| Compound | Space group | Case | Method | Result |
|---|---|---|---|---|
| SmMg2H7 | P41212 | at 300 K | r2SCAN | intragranular κ_lat along the a axis (grain size 100 nm) 1.8 W m⁻¹ K⁻¹; intragranular κ_lat along the b axis (grain size 100 nm) 1.8 W m⁻¹ K⁻¹; κL along c in a single 100 nm grain 1.9 W m⁻¹ K⁻¹ |
| NaY3SiS7 | P63 | at 300 K | r2SCAN | phonon frequency at 50% of cumulative κ_lat (grain size 100 nm) 54 cm⁻¹; phonon frequency at 90% of cumulative κ_lat (grain size 100 nm) 154 cm⁻¹ |